First-principles data

1. Mo6PtAl [P-4m2], neutral Mo-on-Pt antisite, 32-atom cell: r2SCAN+SOC mean density of states in a window of roughly ±0.4 eV centred on E_F 0.676 states/eV per atom
2. InTiHf3 [Cmcm]: HSEsol mean density of states in a window of roughly ±0.4 eV centred on E_F 0.683 states/eV per atom
3. NiCoMnSe3, P on the Se site (next to 2 Mn and 3 Ni) in a sheet, substituted fraction x = 1/18: r2SCAN meta-GGA (remark: doubtful: the cells may be in different spin or electronic states, so their differences needn't come from the stated change) mean density of states in a window of roughly ±0.4 eV centred on E_F 0.494 states/eV per atom, electron spin polarization in an energy window around E_F 29.10 %, total spin magnetic moment of the cell 31.73 μB, max. atomic spin moment m_s 3.946 μB
4. Al3AuLa3Si2 [P31m]: HSE06 hybrid DFT mean density of states in a window of roughly ±0.4 eV centred on E_F 0.365 states/eV per atom
5. TaVW4Mo2 [P-4m2]: r2SCAN meta-GGA mean density of states in a window of roughly ±0.4 eV centred on E_F 0.433 states/eV per atom
6. MnTi6P2 [P31m], vanadium on the Ti site (12-fold site), substituted fraction x = 1/18: r2SCAN+rVV10+SOC mean density of states in a window of roughly ±0.4 eV centred on E_F 0.930 states/eV per atom
7. In5TaTi6 [Cmmm], Sn on the In site (site 1 of 3), 20% Sn-doped: HSE06 hybrid DFT mean density of states in a window of roughly ±0.4 eV centred on E_F 0.611 states/eV per atom
8. In7Mg [Fm-3m]: r2SCAN meta-GGA (remark: doubtful) mean density of states in a window of roughly ±0.4 eV centred on E_F 0.489 states/eV per atom
9. yttrium hexaboride [Pm-3m], vanadium on the Y site, substituted fraction x = 1/8: HSE06 hybrid DFT mean density of states in a window of roughly ±0.4 eV centred on E_F 0.095 states/eV per atom, electron spin polarization in an energy window around E_F -8.89 %, total spin magnetic moment of the cell 3.435 μB, max. atomic spin moment m_s 2.736 μB
10. Sr3SbO6 [R-3], Ba substituting for Sr (site 1 of 2), 1 in 12: HSE06 hybrid DFT (remark: doubtful: the average over energy may be far from the value at the Fermi level itself, and can even change the other way) mean density of states in a window of roughly ±0.4 eV centred on E_F 0.549 states/eV per atom
11. Ca2Ni3GaSi4 [P-4m2], Sr substituting for Ca, 1 in 8: DFT (PBEsol) mean density of states in a window of roughly ±0.4 eV centred on E_F 0.402 states/eV per atom
12. RuIr3 [P-6m2], Pd substituting for Ir (next to 12 Ir), 1 in 27: r2SCAN meta-GGA mean density of states in a window of roughly ±0.4 eV centred on E_F 1.004 states/eV per atom
13. Sn2CoTa6 [P31m], neutral H in an interstitial position, 27-atom host supercell: r2SCAN+SOC mean density of states in a window of roughly ±0.4 eV centred on E_F 0.554 states/eV per atom
14. ZnAg2Si2 [C2/m]: DFT-LDA mean density of states in a window of roughly ±0.4 eV centred on E_F 0.330 states/eV per atom
15. Ti4Si2CN [P-3m1]: r2SCAN meta-GGA mean density of states in a window of roughly ±0.4 eV centred on E_F 0.394 states/eV per atom
16. PdCr3N [Pm-3m], O on the N site, 25% O-doped: r2SCAN meta-GGA (remark: not the ground state; doubtful) mean density of states in a window of roughly ±0.4 eV centred on E_F 1.240 states/eV per atom